First-principles data

A Zn atom (neighbours O at 1.94, 1.96 and 1.97 Å; H at 1.63 Å; nearest metal Zn at 2.73 Å; 1.63 Å from the defect) at interstitial H (charge -1; as H on metal; nearest metals Zn at 1.6 Å, Zn at 1.6 Å, Zn at 2.6 Å, Zn at 2.7 Å and Zn at 2.9 Å) in amorphous In-Zn oxide (In:Zn = 1:5) was studied in r²SCAN (remark: such values missed their lab check; a learned potential made the glass; the structure isn't a minimum in HSE06; usually not the lowest form at this charge; includes a lasting rearrangement of the glass), where its quadrupole coupling C_Q of ⁶⁷Zn equals 20.0 MHz and its field-gradient asymmetry η equals 0.71.
A Zn atom (bonded to 4 O at 1.94 to 2.04 Å) in amorphous gallium zinc oxide with an atomic Ga:Zn ratio of 1:5 (defect-free, quenched sample 5) was studied in HSE06 on r2SCAN geometries (remark: such values missed their lab check; a learned potential made the glass), where its quadrupole coupling C_Q of ⁶⁷Zn equals 21.0 MHz.
Within LAK on r2SCAN geometries, a Zn atom (bonded to 4 O; 3.00 Å from the defect) at an O vacancy (charge +2; the missing O was bonded to 1 Ga and 2 Zn; nearest metals Ga at 1.9 Å, Zn at 2.6 Å, Zn at 3.0 Å, Ga at 3.0 Å and Zn at 3.6 Å) in amorphous gallium zinc oxide with an atomic Ga:Zn ratio of 1:2 (remark: such values missed their lab check; a learned potential made the glass) is found to have a quadrupole coupling C_Q of ⁶⁷Zn of 25.5 MHz.
Within r²SCAN, a Zn atom (neighbours O at 1.92, 2.01, 2.14 and 2.25 Å; H at 1.69 Å; nearest metal Zn at 2.80 Å; 1.69 Å from the defect) at an O vacancy holding one H (charge +1; as H on metal; the missing O was bonded to 1 In and 3 Zn; nearest metals Zn at 1.7 Å, Zn at 2.0 Å, Zn at 2.3 Å, In at 2.8 Å and In at 3.1 Å) in amorphous In-Zn oxide (In:Zn = 1:2) (remark: such values missed their lab check; a learned potential made the glass; includes a lasting rearrangement of the glass) is found to have a quadrupole coupling C_Q of ⁶⁷Zn of -22.3 MHz and a field-gradient asymmetry η of 0.62.